First-principles data

[SevenNet-0 (machine-learned potential)] CdZn5S4Te2 (P3m1): bulk modulus B0 = 55 GPa
[PET-MAD-S 1.6 (machine-learned potential)] ordered Mg₀.₃₇₅Hg₀.₁₂₅Zn₀.₅Te (P3m1): bulk modulus B0 = 40 GPa
[PET-OMat-S (machine-learned potential)] Ba₂Hg₃Ga (Pmm2) (remark: doubtful: it relaxed to a cell whose proportions differ from the given one's by over 8%): bulk modulus B0 = 22 GPa
[PET-MAD-S 1.6 (machine-learned potential)] Ti₃TaZn₂ (P3̄m1): bulk modulus B0 = 118 GPa
[GGA-PBEsol] Zr2Ti3VO2 (Imm2): bulk modulus B0 = 163 GPa
[LDA+U] RuP₄ (ruthenium tetraphosphide) (C222₁): bulk modulus B0 = 170 GPa
[HSE12] CaMg₂Ag₃ (P4/mmm): bulk modulus B0 = 51 GPa
[PET-OMAD-S (machine-learned potential)] CaIrRuSn₂ (I4̄m2): bulk modulus B0 = 98 GPa
[GGA-PBEsol] SnPtSe₄ (Imma): bulk modulus B0 = 36 GPa
[GGA-PBEsol] Na3BaCa2P2Sb (Amm2): bulk modulus B0 = 38 GPa
[GGA-PBEsol] KSnH (Ama2): bulk modulus B0 = 16 GPa
[PET-OMat-S (machine-learned potential)] Ga₇P₂As₂Sb₃ (R3m): bulk modulus B0 = 54 GPa
[PET-OMAD-S (machine-learned potential)] GaAl₅Sb₅As (Cm): bulk modulus B0 = 53 GPa
[PET-OMat-S (machine-learned potential)] LaCo₂Al₂B (P4/mmm): bulk modulus B0 = 107 GPa
[PET-MAD-S 1.6 (machine-learned potential)] Ba₄HfSnO₈ (Cmmm): bulk modulus B0 = 112 GPa
[r²SCAN] Ca2ScS3 (P-3m1): bulk modulus B0 = 74 GPa